DFT results

r2SCAN+rVV10 gives the initially bare amorphous InGaZnO$_4$ surface at an adsorbed HBr coverage of 1.7 nm⁻² (cell area 1.16 nm²) (remark: a rebuilt layer, which a real surface needn't reach; one patch of a glass that a learned potential made) a total number of ruptured back bonds in the cell of 1.

optB86b-vdW predicts that a stack of MoS2, WS2 and WS2 (bottom to top) in AbA BcB AbA stacking (site letters run upward, cations lowercase and anions uppercase, layers constrained to equal in-plane lattice constants) (remark: not checked against measurements) has a VBM energy with the top-side vacuum level set to zero of -5.382 eV and a conduction band edge E$_c$ relative to the vacuum level on the upper side of -4.343 eV.

HSE06 on r2SCAN+rVV10 geometries gives sub-stoichiometric tetragonal HfO$_2$ (P42/nmc) with 1.56% uncompensated vacancies on O sites (Hf$_{32}$O$_{63}$ supercell in its lowest-energy orientation, clamped to the +2% biaxially strained (111) plane of the polar phase) (remark: not checked against measurements; the tetragonal cell is distorted, and is tetragonal only on average) a highest occupied level relative to that of the polar Pca2_1 film, aligned at the anions of -0.06 eV and a conduction-band offset relative to the polar Pca21 film (anion-aligned) of -0.12 eV.

HSE gives polar orthorhombic (Pca21) ZrO2 with La on 3.12% of the cation sites and F on 1.56% of the anion sites (stress-free, one quasi-random Zr31LaO63F cell) (remark: not checked against measurements) a calculated E$_{gap}$ (counting any defect levels) of 5.55 eV.

r2SCAN+rVV10 gives a freestanding (111)-oriented film of R3-phase HfO$_2$ (5 cation layers thick) (5.1 × 5.1 × 5.1 Å cell setting, bare surfaces identified by the as-cleaved polarization direction) (remark: not checked against measurements; the film left that phase as it relaxed, and what it became depends on the search) a cation interlayer distance d_1,2, counted from the positive polar face of 2.973 Å, a cation interlayer distance d_2,3, counted from the positive polar face of 2.985 Å, a cation interlayer distance d_3,4, counted from the positive polar face of 2.986 Å and a cation interlayer distance d_4,5, counted from the positive polar face of 2.973 Å.

ωB97X-D3(BJ) gives gaseous BMe(PH3)⁺ (doublet, rearranged, cation of: methyl(phosphine)boron) (remark: a structure keeps a stray imaginary mode) a net Hirshfeld charge on the B atom of 0.23 e and a Hirshfeld spin on B of 0.08.

RPBE gives Ti at the Σ7 (0001) twist grain boundary in hcp Ru (one solute atom per 1.33 nm²) (remark: only its sign in r2SCAN was checked against measurements) a Rice-Wang embrittlement energy per solute atom, signed negative for embrittlers and positive for cohesion enhancers, solute at its lowest-energy site on either fracture surface of -0.09 eV.

scalar-relativistic r2SCAN predicts that a two-atom system of uncharged Fe and Ge in free space (lowest-energy state found, with respect to the isolated atoms) (remark: not checked against measurements) has an interatomic potential energy U(r) at r = 0.25 Å of 8743.1 eV, an interatomic potential energy U(r) at r = 0.3 Å of 5687.5 eV, an interatomic potential energy U(r) at r = 0.35 Å of 3910.5 eV, an interatomic potential energy U(r) at r = 0.4 Å of 2643.8 eV, an interatomic potential energy U(r) at r = 0.45 Å of 1823.3 eV and an interatomic potential energy U(r) at r = 0.5 Å of 1295.5 eV.

r²SCAN predicts that As on Ga's site at the Ga core of the 30° Shockley partial in GaAs (F-43m) (Burgers vector 1/6⟨112⟩, line along ⟨110⟩, glide plane (111), core structure: glide set, with its core atoms paired along the line, one defect per 16.0 Å of line) (remark: this method missed its lab check in Si) has a defect–dislocation binding energy for q = 0, positive for attraction of 1.00 eV.

HSE gives ZrO$_2$, tetragonal, S.G. P42/nmc, cation sites 12.5% Sc and 12.5% Ta (no applied stress, one SQS realization with cell contents Zr$_{24}$Sc$_4$Ta$_4$O$_{64}$) (remark: not checked against measurements; the tetragonal cell is distorted, and is tetragonal only on average) a calculated E$_{gap}$ (counting any defect levels) of 5.55 eV.

RPBE on rescaled r2SCAN geometries gives an extra O atom in amorphous Ru37Ta37N26 (in one cell, at the highest saddle of the easiest endless path, with nearby atoms Ru 2.01, Ta 2.01, Ta 2.02 Å away, without zero-point energy) (remark: not checked against measurements; for H in metallic glasses such barriers are mostly above the measured ones; a learned potential made the glass) a permeability activation energy E$_Φ$ per atom referenced to ³O$_2$(g) of -0.36 eV and a diffusion energy barrier of 2.75 eV.

r2SCAN+rVV10//rev-vdW-DF2 gives the reaction Zn(C2H5)F* → Zn(C2H5)* + F* on W(110) (remark: the same calculation in rev-vdW-DF2 missed its lab check; an adsorbate has partly split; no saddle, as the path falls straight to the products; the top lies below the separated reactants or products) an E$_a$ along the proposed path (from the adsorbed reactant) of -0.02 eV.